{"formula": "TaC", "sg": "Fm-3m", "case": "Hf solute, rich limits set by the pure elements or spontaneous vacancies, ignoring other compounds", "xc": "optB86b-vdW on r²SCAN geometries", "remark": "the same calculation in r2SCAN missed its lab check", "equilibrium activation energy of diffusion by Ta vacancies, from its most stable site (Ta-rich) [eV]": 8.65, "equilibrium activation energy of diffusion by Ta vacancies, from its most stable site (C-rich) [eV]": 8.05}